First-principles data

Q: What does SCAN+rVV10 give for La2Pd2O5 [P42/m]?
A: The computed band gap is 1.57 eV.

Task: estimate the HSE06 result for BeHg2Te3 [Cmc2_1, no. 36].
Answer: computed band gap 1.19 eV

Q: What does HISS give for TiRh2Sn [I4/mmm, no. 139]?
A: The computed band gap is 0.00 eV.

Task: estimate the evGW@r2SCAN result for Al3PAs2 [I-4m2, no. 119].
Answer: computed band gap 2.42 eV